| Crystal | Symmetry | Method | Average volume per atom [Å3/atom] |
|---|---|---|---|
| ZnHg2SeTe2 | #156 | PBE0 | 31 |